Within HSE06+D3, C₆H₆In₂Br₂Se₄ (space group P-1, triclinic) (at 1 GPa) is found to have a computed band gap E_g of 3.8 eV.
Ba₂TiGeO₆ (space group P4/mmm, tetragonal) was studied in SevenNet-0 (machine-learned potential), where its cell volume per atom equals 13 Å³ per atom.
coesite (SiO₂) (+1.6% biaxial strain parallel to (010), zero out-of-plane strain) was studied in GW (G0W0@r2SCAN), where its computed band gap E_g equals 8.8 eV. Measurements on unstrained SiO2 (quartz, P3121) find a band gap of 9.0 eV (approximate).
CoNiAgCu (space group Pmm2, orthorhombic) (-0.5% [001] uniaxial strain) was studied in r2SCAN, where its net spin moment equals 0.6 Bohr magnetons per atom.